Computed values

## KLaI4 (P4/mmm, No. 123)
LDA+SOC results
atomic volume: 39.4 Å^3/atom

## V5CuC2 (Immm, No. 71)
r2SCAN results
atomic volume: 11.1 Å^3/atom